Computed values

When the (110) surface of MgLu2Ga [Fm-3m] (7.5 Å film) is calculated with SCAN, the density of electronic states g(E) within roughly 0.2 eV on either side of the Fermi level is 0.736 states/eV per atom.
When the (001) surface of TiW [P21/m] (15.4 Å film) is calculated with PBEsol, the work function Φ is 3.46 eV.